Relaxed structures from a DFT study of interstitial O next to interstitial O in HfZrO4 (Pc); polar orthorhombic phase, Hf and Zr in alternate (001) planes, at a 3-fold site of O

They can include metastable forms, forms that only their symmetry keeps from distorting, and reference structures, such as a clean host or a free molecule. Many lattices were held, and may come from another functional. Learned potentials proposed many of the starting structures, and made any amorphous part.

A supercell with the defect (16 Hf, 66 O and 16 Zr atoms, charge +2), relaxed in r2SCAN:
98
Lattice="10.5309 0 -0.0159 -0.0154 5.0511 10.1562 5.2654 -10.1022 -0.008" pbc="T T T"
Hf 5.434 -8.925 -0.009
Hf 8.054 -6.257 0.029
Hf 5.41 -3.858 0.021
Hf 2.903 -1.012 0.026
Hf 10.665 -4.082 0.198
O 9.449 -2.275 0.614
O 4.009 -4.847 1.238
O 1.386 -0.214 1.241
O 6.64 -0.185 1.248
O 6.635 -5.281 1.261
O 11.94 -5.302 1.263
O 4.051 0.235 1.261
O 9.25 0.226 1.263
O 9.252 -4.918 1.369
O 5.942 -7.964 1.79
O 11.21 -7.957 1.801
O 8.572 -7.235 1.838
O 13.827 -7.197 1.762
O 8.531 -2.198 1.768
O 3.324 -2.123 1.806
O 5.936 -2.917 1.88
O 11.261 -2.977 1.966
Zr 5.071 -6.263 2.487
Zr 13.037 -3.833 2.529
Zr 10.4 -1.167 2.504
Zr 7.752 1.204 2.537
Zr 10.368 -6.317 2.614
Zr 7.651 -4.027 2.607
Zr 5.107 -1.177 2.56
Zr 2.455 1.172 2.553
O 6.468 -5.283 3.821
O 11.751 -5.221 3.793
O 3.896 -4.824 3.785
O 1.213 -0.211 3.803
O 6.52 -0.193 3.812
O 3.87 0.186 3.812
O 9.122 0.161 3.805
O 9.097 -4.909 3.862
O 15.029 -7.27 4.215
O 7.175 -7.94 4.321
O 12.4 -7.868 4.292
O 7.18 -2.865 4.345
O 9.8 -2.214 4.319
O 9.812 -7.271 4.407
O 12.486 -2.895 4.416
O 4.554 -2.168 4.377
Hf 13.308 -6.142 4.922
Hf 10.664 1.192 5.041
Hf 8.073 -6.284 5.09
Hf 5.44 -3.852 5.058
Hf 10.701 -3.866 5.06
Hf 2.807 -1.179 5.062
Hf 8.097 -1.174 5.077
Hf 5.483 1.143 5.087
O 11.994 -5.282 6.318
O 6.752 -5.165 6.289
O 9.353 -4.873 6.345
O 14.591 -4.931 6.288
O 6.68 -0.221 6.339
O 11.95 -0.196 6.303
O 4.048 0.188 6.327
O 9.36 0.137 6.357
O 8.619 2.583 6.433
O 0.783 2.261 6.718
O 5.942 -2.905 6.901
O 11.231 -2.897 6.889
O 3.327 -2.166 6.894
O 8.609 -2.148 6.894
O 5.974 2.141 6.931
O 3.334 2.88 6.908
Zr 5.33 -6.124 7.527
Zr 2.495 1.122 7.519
Zr 10.373 -6.247 7.581
Zr 13.027 -3.878 7.565
Zr 7.793 -3.825 7.594
Zr 5.106 -1.196 7.609
Zr 10.404 -1.176 7.614
Zr 7.687 1.112 7.726
O 8.741 2.953 7.838
O 11.738 -5.202 8.841
O 6.585 -5.183 8.857
O 14.481 -4.915 8.896
O 9.182 -4.788 8.884
O 6.472 -0.191 8.913
O 11.781 -0.15 8.879
O 3.842 0.223 8.875
O 9.113 0.214 8.982
O 10.991 2.591 9.172
O 7.176 -2.858 9.444
O 12.456 -2.88 9.414
O 4.539 -2.177 9.439
O 1.88 2.301 9.395
O 9.818 -2.129 9.471
O 4.459 2.872 9.452
O 7.093 2.205 9.553
Hf 10.698 -3.817 10.128
Hf 13.334 -1.167 10.105
Hf 7.897 4.021 10.09

A supercell with the defect (16 Hf, 66 O and 16 Zr atoms, charge +2), relaxed in HSE06:
98
Lattice="10.5309 0 -0.0159 -0.0154 5.0511 10.1562 5.2654 -10.1022 -0.008" pbc="T T T"
Hf 5.431 -8.918 0.001
Hf 8.051 -6.261 0.038
Hf 5.41 -3.847 0.031
Hf 2.905 -1.018 0.041
Hf 10.662 -4.077 0.204
O 9.416 -2.291 0.618
O 4.018 -4.854 1.243
O 6.645 -5.268 1.27
O 11.947 -5.283 1.266
O 1.399 -0.197 1.253
O 6.651 -0.168 1.261
O 4.062 0.222 1.27
O 9.261 0.217 1.273
O 9.262 -4.923 1.38
O 13.839 -7.21 1.746
O 5.954 -7.942 1.772
O 11.221 -7.935 1.786
O 8.584 -7.25 1.823
O 8.552 -2.214 1.764
O 3.34 -2.137 1.795
O 5.95 -2.898 1.864
O 11.277 -2.95 1.935
Zr 5.068 -6.26 2.493
Zr 13.029 -3.827 2.532
Zr 10.4 -1.16 2.512
Zr 7.748 1.214 2.549
Zr 10.362 -6.319 2.624
Zr 7.648 -4.025 2.621
Zr 5.105 -1.179 2.573
Zr 2.451 1.178 2.565
O 6.45 -5.265 3.824
O 11.736 -5.21 3.798
O 3.876 -4.833 3.786
O 1.192 -0.193 3.807
O 6.502 -0.179 3.818
O 3.849 0.17 3.815
O 9.104 0.154 3.809
O 9.08 -4.924 3.868
O 15.017 -7.278 4.195
O 7.159 -7.924 4.304
O 12.382 -7.852 4.272
O 7.169 -2.857 4.334
O 9.793 -2.224 4.301
O 9.795 -7.288 4.386
O 12.471 -2.881 4.393
O 4.544 -2.182 4.362
Hf 13.302 -6.145 4.927
Hf 8.071 -6.292 5.102
Hf 10.698 -3.859 5.072
Hf 5.437 -3.847 5.069
Hf 2.804 -1.187 5.07
Hf 8.098 -1.179 5.085
Hf 5.48 1.147 5.098
Hf 10.655 1.203 5.052
O 12.006 -5.267 6.325
O 6.762 -5.161 6.304
O 14.605 -4.948 6.293
O 6.69 -0.212 6.348
O 11.963 -0.187 6.311
O 4.058 0.172 6.335
O 9.365 -4.888 6.355
O 9.375 0.118 6.361
O 8.611 2.555 6.417
O 0.793 2.275 6.71
O 5.957 -2.892 6.889
O 11.246 -2.883 6.876
O 3.344 -2.189 6.876
O 8.627 -2.172 6.875
O 5.979 2.155 6.918
O 3.351 2.859 6.893
Zr 5.341 -6.122 7.539
Zr 2.499 1.116 7.524
Zr 10.37 -6.253 7.594
Zr 13.027 -3.878 7.572
Zr 7.794 -3.823 7.606
Zr 5.106 -1.202 7.618
Zr 10.404 -1.179 7.622
Zr 7.678 1.117 7.735
O 8.774 2.92 7.789
O 11.733 -5.195 8.849
O 6.574 -5.168 8.867
O 14.466 -4.931 8.899
O 9.171 -4.798 8.893
O 6.456 -0.174 8.916
O 11.769 -0.141 8.881
O 3.829 0.208 8.875
O 9.098 0.203 8.986
O 11.012 2.591 9.175
O 12.445 -2.87 9.397
O 7.165 -2.84 9.424
O 4.527 -2.191 9.42
O 1.878 2.32 9.361
O 4.454 2.867 9.439
O 9.806 -2.141 9.453
O 7.082 2.224 9.524
Hf 10.695 -3.81 10.137
Hf 13.331 -1.17 10.112
Hf 7.889 4.026 10.103

A supercell with the defect (16 Hf, 66 O and 16 Zr atoms, charge +2), relaxed in PBEsol:
98
Lattice="10.5309 0 -0.0159 -0.0154 5.0511 10.1562 5.2654 -10.1022 -0.008" pbc="T T T"
Hf 8.054 -6.257 0.029
Hf 5.413 -3.856 0.021
Hf 2.907 -1.011 0.028
Hf 10.666 -4.082 0.202
O 9.463 -2.268 0.62
O 4.01 -4.848 1.243
O 1.388 -0.213 1.25
O 6.633 -5.281 1.267
O 11.943 -5.301 1.272
O 6.64 -0.178 1.261
O 4.054 0.234 1.271
O 9.25 0.228 1.27
O 9.248 -4.915 1.379
O 5.946 -7.959 1.785
O 11.215 -7.949 1.799
O 8.576 -7.239 1.834
O 13.831 -7.2 1.756
O 8.532 -2.201 1.76
O 3.332 -2.13 1.801
O 5.945 -2.911 1.875
O 11.264 -2.974 1.968
Zr 5.066 -6.261 2.482
Zr 13.034 -3.835 2.528
Zr 10.393 -1.164 2.504
Zr 7.748 1.207 2.538
Zr 10.362 -6.315 2.614
Zr 7.646 -4.031 2.611
Zr 5.105 -1.175 2.561
Zr 2.449 1.169 2.552
O 6.463 -5.284 3.825
O 11.746 -5.221 3.796
O 3.896 -4.822 3.786
O 1.208 -0.209 3.807
O 6.518 -0.193 3.816
O 3.867 0.186 3.816
O 9.118 0.161 3.807
O 9.094 -4.909 3.868
O 15.026 -7.268 4.205
O 7.173 -7.942 4.315
O 12.4 -7.87 4.29
O 7.177 -2.867 4.339
O 9.798 -2.213 4.312
O 9.811 -7.271 4.4
O 12.486 -2.898 4.411
O 4.554 -2.166 4.371
Hf 13.308 -6.14 4.92
Hf 10.661 1.196 5.042
Hf 8.072 -6.288 5.092
Hf 5.44 -3.851 5.058
Hf 10.701 -3.866 5.06
Hf 2.805 -1.179 5.061
Hf 8.097 -1.174 5.077
Hf 5.484 1.142 5.087
O 11.993 -5.281 6.327
O 6.755 -5.161 6.296
O 14.588 -4.935 6.293
O 6.677 -0.223 6.348
O 11.947 -0.194 6.31
O 4.046 0.186 6.334
O 9.353 -4.874 6.353
O 9.359 0.134 6.364
O 8.62 2.566 6.417
O 0.79 2.269 6.715
O 5.947 -2.902 6.899
O 11.236 -2.893 6.886
O 3.332 -2.171 6.89
O 8.616 -2.154 6.89
O 5.977 2.144 6.93
O 3.341 2.874 6.905
Zr 5.331 -6.118 7.528
Zr 2.493 1.12 7.518
Zr 10.372 -6.246 7.581
Zr 13.023 -3.879 7.565
Zr 7.791 -3.824 7.594
Zr 5.103 -1.194 7.607
Zr 10.402 -1.175 7.615
Zr 7.682 1.112 7.729
O 8.754 2.937 7.815
O 11.734 -5.201 8.846
O 6.582 -5.183 8.864
O 14.477 -4.922 8.896
O 9.181 -4.785 8.888
O 6.467 -0.19 8.919
O 11.781 -0.149 8.881
O 3.84 0.224 8.877
O 9.11 0.211 8.986
O 10.984 2.586 9.161
O 7.177 -2.859 9.437
O 12.458 -2.884 9.408
O 4.539 -2.177 9.431
O 1.869 2.308 9.384
O 4.456 2.872 9.445
O 9.819 -2.126 9.466
O 7.099 2.208 9.545
Hf 5.419 -3.873 10.147
Hf 10.699 -3.815 10.129
Hf 13.335 -1.165 10.101
Hf 7.897 4.026 10.098

A supercell with the defect (16 Hf, 66 O and 16 Zr atoms, charge +2), relaxed in RPBE:
98
Lattice="10.5309 0 -0.0159 -0.0154 5.0511 10.1562 5.2654 -10.1022 -0.008" pbc="T T T"
Hf 8.053 -6.258 0.019
Hf 5.411 -3.86 0.011
Hf 2.904 -1.007 0.013
Hf 10.663 -4.089 0.192
O 9.464 -2.263 0.63
O 3.995 -4.835 1.233
O 1.374 -0.228 1.235
O 6.625 -0.198 1.244
O 6.621 -5.293 1.255
O 11.931 -5.319 1.262
O 4.04 0.249 1.258
O 9.237 0.238 1.254
O 9.236 -4.911 1.366
O 5.931 -7.977 1.809
O 11.199 -7.97 1.82
O 13.817 -7.186 1.779
O 8.52 -2.186 1.787
O 3.313 -2.111 1.822
O 8.559 -7.224 1.861
O 5.927 -2.926 1.899
O 11.247 -2.993 2.002
Zr 5.069 -6.26 2.476
Zr 13.037 -3.834 2.521
Zr 10.396 -1.164 2.498
Zr 2.452 1.165 2.541
Zr 7.747 1.201 2.524
Zr 10.364 -6.315 2.603
Zr 7.647 -4.033 2.597
Zr 5.104 -1.172 2.551
O 6.48 -5.303 3.813
O 11.759 -5.233 3.779
O 3.913 -4.806 3.774
O 1.229 -0.23 3.794
O 6.534 -0.211 3.801
O 3.886 0.205 3.803
O 9.133 0.173 3.792
O 9.108 -4.891 3.852
O 15.051 -7.249 4.224
O 12.422 -7.89 4.302
O 9.819 -2.192 4.339
O 1.931 2.136 4.342
O 9.837 -7.246 4.425
O 7.2 -2.884 4.355
O 12.513 -2.921 4.438
O 4.576 -2.142 4.394
Hf 13.313 -6.14 4.909
Hf 5.442 -3.85 5.048
Hf 10.704 -3.869 5.05
Hf 10.666 1.189 5.029
Hf 8.075 -6.283 5.078
Hf 2.807 -1.176 5.053
Hf 8.099 -1.172 5.07
Hf 5.487 1.14 5.075
O 11.981 -5.296 6.313
O 6.744 -5.169 6.28
O 9.34 -4.861 6.339
O 14.579 -4.921 6.285
O 6.665 -0.233 6.336
O 11.933 -0.207 6.3
O 4.034 0.201 6.321
O 9.346 0.149 6.356
O 8.61 2.583 6.433
O 0.775 2.254 6.725
O 5.93 -2.915 6.92
O 11.219 -2.908 6.908
O 3.313 -2.152 6.917
O 8.595 -2.132 6.92
O 3.318 2.893 6.929
O 5.964 2.129 6.951
Zr 5.326 -6.123 7.515
Zr 2.488 1.12 7.509
Zr 10.37 -6.246 7.566
Zr 13.025 -3.883 7.553
Zr 7.791 -3.828 7.581
Zr 5.101 -1.191 7.596
Zr 10.402 -1.173 7.605
Zr 7.688 1.105 7.717
O 8.732 2.96 7.846
O 6.59 -5.193 8.844
O 11.738 -5.213 8.826
O 14.488 -4.905 8.882
O 9.19 -4.773 8.871
O 6.481 -0.211 8.905
O 11.791 -0.161 8.868
O 3.849 0.242 8.865
O 9.122 0.224 8.971
O 10.989 2.596 9.174
O 12.482 -2.907 9.43
O 1.882 2.281 9.418
O 7.2 -2.885 9.462
O 4.561 -2.154 9.453
O 9.844 -2.103 9.491
O 4.476 2.89 9.463
O 7.115 2.182 9.571
Hf 5.419 -3.873 10.139
Hf 10.7 -3.817 10.118
Hf 13.336 -1.166 10.093
Hf 7.898 4.022 10.082
